compound  system  theory  remark  0/-1 CTL referenced to the VBM of amorphous InGaZn<sub>4</sub>O<sub>7</sub> [eV]
substitutional yttrium (Y_Hf) near the interface in an amorphous HfO<sub>2</sub>-on-InGaZn<sub>4</sub>O<sub>7</sub> stack, both layers amorphous  within a-HfO<sub>2</sub>, 0.7 Å beyond interface 1, first shell of 5 O  TASK  one site in one model; a metastable level in HSE06; the same calculation in HSE06 missed its lab check  0.64